[rev-vdW-DF2] trigonal ordered MoS₀.₅Se₀.₅Te (space group P3m1): computed lowest direct band-gap energy E_dir = 0.993 eV
[PET-OMat-S (machine-learned potential)] orthorhombic IrRu₅ (space group Cmmm): enthalpy of formation = 0.1 eV/atom
[DFT-r2SCAN] TiRu2Ni (space group P4/mmm): Debye characteristic temperature from elastic data = 465.5 K
[vdW-DF3-opt2] tetragonal Al₅RhZr (space group P4/mmm), -2.4% biaxial strain in the (100) plane: density of electronic states g(E) within roughly 0.2 eV on either side of the Fermi level = 0.328 states/eV per atom, E_strain = 17.48 meV atom⁻¹, mean biaxial stress (tension positive) = -7.035 GPa
[DFT-PBEsol] orthorhombic Ni₃Hf (space group Pmmn), on the lattice of NbNi3: computed Eg = 0.0 eV
[DFT-PBEsol] MgZnO2 (space group C2/m), +3% biaxial strain in the (001) plane, other dimensions held: computed Eg = 1.7 eV; vs experiment: Mg0.5Zn0.5O (alloy): band gap 4.5 eV (film, metastable solid solution)
[HSE06+D3(BJ)] trigonal PbAlTe₃ (space group P3̄1m): computed Eg = 0.0 eV
[SevenNet-0 (machine-learned potential)] hexagonal Ir₆MnTi (space group P6̄m2): Voigt–Reuss–Hill shear modulus = 57.81 GPa, Young's modulus (Voigt–Reuss–Hill average) = 161.6 GPa, second-order elastic constant C11 = 332.6 GPa, second-order elastic constant C12 = 222.5 GPa, second-order elastic constant C13 = 212.9 GPa, second-order elastic constant C33 = 402.9 GPa
[PET-MAD-S 1.6 (machine-learned potential)] tetragonal ZrTa₄C₄ (space group I4/m): lowest Γ-point phonon frequency excluding acoustic modes (imaginary reported as negative) = 130.6 1/cm
[r2SCAN+rVV10] monoclinic Hf₂WSe₃Te₃ (space group Cm), at 4 GPa: density of electronic states g(E) within roughly 0.2 eV on either side of the Fermi level = 0.422 states/eV per atom, Voigt–Reuss–Hill shear modulus = 34.26 GPa, Young's modulus (Voigt–Reuss–Hill average) = 86.44 GPa, Voigt-Reuss-Hill Poisson ratio ν_VRH = 0.262
[DFT-PBEsol] orthorhombic Co₅Mo (space group Cmmm), on the lattice of FeCo5: density of electronic states g(E) within roughly 0.2 eV on either side of the Fermi level = 1.351 states/eV per atom, spin polarisation in the vicinity of the Fermi level = -13.72 %, Voigt–Reuss–Hill shear modulus = 143.3 GPa, Young's modulus (Voigt–Reuss–Hill average) = 364.4 GPa, maximum site-projected spin moment = 0.984 μ_B, Voigt-Reuss-Hill Poisson ratio ν_VRH = 0.271
[DFT-HSE06] RhCo2Ir2Al5 (space group P4/mmm) (remark: doubtful; without LO-TO splitting): highest phonon wavenumber at q = 0 (without LO–TO splitting) = 438 1/cm
[DFT-HSE06] monoclinic GaAgSeSO₈ (space group C2/m), C2/m order with 100% unlike pairs (remark: doubtful: it includes the strain energy of another functional's geometry): energy relative to the Cm ordering = -2.853 meV atom⁻¹
[DFT (LDA)] monoclinic ordered Ba₀.₂₅Sr₀.₂₅Ca₀.₅ZnSi (space group C2/m) (remark: doubtful): density of electronic states g(E) within roughly 0.4 eV on either side of the Fermi level = 0.258 states/eV per atom
[DFT-PBEsol] tetragonal Ir₃MoSc₄ (space group I4/mmm) (remark: without LO-TO splitting): highest phonon wavenumber at q = 0 (without LO–TO splitting) = 307 1/cm
[DFT-PBEsol] tetragonal TaSiP (space group P4/nmm): second-order elastic constant C33 = 433.2 GPa, second-order elastic constant C44 = 81.47 GPa, Voigt-Reuss-Hill Poisson ratio ν_VRH = 0.253, longitudinal wave speed cL in a polycrystal = 6.168 km s⁻¹, polycrystalline transverse sound velocity = 3.546 km s⁻¹, Debye characteristic temperature from elastic data = 477.2 K
[DFT-HSE06] orthorhombic RuW₅Ta₆ (space group Immm): cell volume per atom = 17 Å3/atom
[HSE06+D3(BJ)] triclinic C₁₀H₆F₂AuI₄N₂ (space group P1̄): cell volume per atom = 17 Å3/atom
[GW (G₀W₀@r2SCAN)] monoclinic Y₃AsS₃ (space group Cm), on the lattice of In3AsS3: computed Eg = 2.6 eV
[DFT-HSE06] rhombohedral Zn₅Hg₂S₇ (space group R3m): computed Eg = 1.4 eV
[DFT-r2SCAN] Cu3TeF8 (space group C222), on the lattice of Ag3TeF8: maximum site-projected spin moment = 0.404 μ_B
[DFT-HSE06] monoclinic CaGe₂O₅: computed lowest direct band-gap energy E_dir = 4.660 eV
[rMS-RPBEl] tetragonal AlAg₂BaS₄ (space group I4̄2m): computed Eg = 0.0 eV
[DFT-PBEsol] hexagonal TlBa₂PCl₂ (space group P6̄m2): cell volume per atom = 33 Å3/atom